With r2SCAN meta-GGA, we obtain for the (100) surface of Ga3TeS3 [#217] an adsorption energy of whole H2O in r2SCAN of -0.73 eV. With r2SCAN meta-GGA, we obtain for Fe3Pt4Ag [#123] a largest atomic moment of 3.43 μB, a magnetisation of 1.15 T, a size of the spin polarisation at Fermi level of 43 % and a lead of parallel spins over the best other order of 22 meV per magnetic atom. With r2SCAN+U, we obtain for Cu2VO3(AsO4) [#8] a largest atomic moment of 0.73 μB, a magnetisation of 0.00 T and a lead of parallel spins over the best other order of -6 meV per magnetic atom. With RPBE, we obtain for TaW7 [P4/mmm] an adsorption energy of CO by RPBE of -1.865 eV. Calculations on SiAs4Se8 [#216] with r2SCAN+rVV10 yield a theoretical band gap of 0.69 eV. With r2SCAN meta-GGA, we obtain for a neutral Y vacancy (V_Y) in Y4Pt3Si [#6] (Y-rich regime) a formation energy of 3.54 eV. Calculations on a neutral Ni vacancy (V_Ni) in ZrNiHg [#63] with r2SCAN meta-GGA yield a change of the net moment by a vacancy of 0.00 μB. With r2SCAN meta-GGA, we obtain for LaB2C2 [#127] (spin-restricted) a formation energy of -0.53 eV per atom. Calculations on the (0001) surface of MnGe [P6/mmm] (slab: large) with RPBE yield an adsorption energy of H by RPBE of -0.80 eV, an adsorption energy of Cl by RPBE of -1.34 eV and an adsorption energy of H less that of Cl by RPBE of 0.54 eV. With r2SCAN meta-GGA, we obtain for the (130) surface of YPdAu [#63] a work function of 3.69 eV. Calculations on ZnGa8V7O24 [#164] with r2SCAN+U (remark: the magnetic order is undecided) yield a magnetic moment of 0.33 μB per atom. With r2SCAN+rVV10, we obtain for Ba2HfO4 [#139] a theoretical band gap of 3.77 eV.